Simulation summary

transition-state theory on HSE06-D3(BJ)//r²SCAN+rVV10 predicts that tricarbonyl(trimethylenemethane)ruthenium adsorbed on a full inhibitor layer of ethanol (bound by EtOH + OH* → C2H5O* + H2O; 4.5 per nm²), less one molecule per cell, on hydroxylated m-ZrO2(-111), bridging OH coverage 4.5 nm⁻² (cell footprint 1.33 nm²) (remark: not checked against measurements; with estimated vibrations) has a molecular desorption activation energy from the local Arrhenius slope at 250 °C of 0.87 eV, a log10 of the molecular desorption rate constant in s⁻¹ at 150 °C of 7.1, a log10 of the molecular desorption rate constant in s⁻¹ at 250 °C of 9.1 and a log10 of the molecular desorption rate constant in s⁻¹ at 350 °C of 10.4.